First-principles data

## amorphous phase of In-Ga-Zn-O with 4:1:1 cation stoichiometry, O atom (bonded to 2 In and 1 Ga; 2.86 Å from the defect) at interstitial H (charge +1; as a hydroxyl; nearest metals In at 2.4 Å, In at 2.6 Å, In at 2.7 Å, Ga at 2.8 Å and Ga at 2.8 Å)
HSE06 on r2SCAN geometries results
remark: such values missed their lab check; a learned potential made the glass; includes a lasting rearrangement of the glass
¹⁷O C_Q: 4.40 MHz

## m-ZrO₂, Ag dopant on a Zr site, charge -2, spin 1/2, about C1 symmetry, nucleus: O with 2 Zr at 1.99 to 2.08 Å and 1 Ag at 2.07 Å, 2.07 Å from the atom with the most spin
DD-PBE0 on HSE06 geometries results
Fermi contact hyperfine coupling a_iso of ¹⁷O: -58.7 MHz
¹⁷O anisotropic HFCC A_aniso (A∥ = A_iso + 2A_aniso): -21.4 MHz
quadrupolar coupling constant χ of oxygen-17: -2.96 MHz
spin density integrated over the atom's Voronoi cell: 0.130 electrons

## fluorine-passivated α-Al₂O₃(0001) with 10.2 fluorine atoms per nm², ligand transfer F* + Al(C2H5)3 → C2H5* + AlF(C2H5)2, which hands C2H5 to a top Al atom (originally bonded to 2 O and 2 F), 1.37 nm^2 surface supercell
r2SCAN+rVV10 results
remark: the starting site has a lower form
length of the newly formed C-Al bond in the product: 1.92 angstrom

## rutile SnO2 (space group P42/mnm), Zn on Sn's site next to interstitial H, in its lowest form at each charge
HSEsol results
remark: not checked against measurements
lowest eigenvalue of the elastic dipole tensor in charge state -1, with the Fermi level at the VBM (positive for lattice expansion): 0.0 eV
second-largest principal value of the elastic dipole tensor Pij at q = -1 with the Fermi level at the valence band edge (positive sign for expansion): 3.6 eV
largest principal value of the elastic dipole tensor in charge state -1 with the Fermi level at the VBM (positive for lattice expansion): 5.9 eV